Formula & Symmetry & Case & Functional & Remark & Result \\
\hline
antipolar o-ZrO₂ (Pbca) containing 6.25% La and 6.25% Y on a cation basis plus compensating V_O on 3.12% of the O sublattice & - & stress-free, Zr₂₈La₂Y₂O₆₂ SQS supercell, one configuration & HSE06 on r²SCAN+rVV10 geometries & not checked against measurements & theoretical band gap Eg (counting any defect levels) 5.38 eV \\
wurtzite GaN with Lu on 8.33% of the cation sites & - & (0001) film at +3% biaxial strain, one quasi-random Ga44Lu4N48 cell & HSE06 on r²SCAN+rVV10 geometries & this method missed its lab check & theoretical band gap Eg (counting any defect levels) 2.80 eV \\
orthorhombic Sr₃Sn₂O₇ & Cmc2₁ & - & HSE06 on r²SCAN+rVV10 geometries & - & theoretical band gap Eg 4.21 eV \\
BaZrO₃ perovskite & - & film orientation: (111), biaxial strain: 0%, SG: C2/m & DD-PBE0 on r²SCAN+rVV10 geometries & not checked against measurements; its symmetry isn't settled & theoretical band gap Eg 5.07 eV \\